Computed values

perovskite LaVO₃ (space group Pnma) by r2SCAN+U → magnetization M 0.0 μ_B/atom
LiLa₂CuO₂Se₂(104) surface (space group P4/nmm) by r2SCAN meta-GGA → valence band maximum below the vacuum level 3.5 eV